Computed values

| Crystal | Space group | Case | Method | Remark | Result |
|---|---|---|---|---|---|
| C13H10N4Te5 | No. 5 | +1.5% biaxial strain in the (010) plane | HSE06+D3 | - | a-axis lattice constant 19.75 angstrom; b 6.699 angstrom; c-axis lattice parameter 8.037 angstrom; mass per unit volume 2.881 g cm⁻³; average nearest-neighbor distance 1.295 angstrom; shortest C nearest-neighbour distance 1.082 angstrom |
| Ta-Mn-Ir compound TaMnIr2 | No. 47 | - | DFT (PBEsol) | not the ground state | a-axis lattice constant 3.754 angstrom; b 3.876 angstrom; c-axis lattice parameter 3.892 angstrom; mass per unit volume 18.19 g cm⁻³; average nearest-neighbor distance 2.698 angstrom; shortest Mn nearest-neighbour distance 2.698 angstrom |